bixbyite In2O3, Ca(In) center, charge +1, spin 1, on the In site with 6 O at a mean 2.18 Å, about Ci symmetry, nucleus: Ca with 6 O at 2.28 to 2.37 Å, part of the defect, 2.37 Å from the atom with the most spin
functional: HSE06
remark: a lower, rearranged state exists; the isotropic part lacks core polarization
isotropic ⁴³Ca hyperfine coupling a: 2.31 MHz
axial ⁴³Ca hyperfine coupling b (A∥ = a + 2b): -0.20 MHz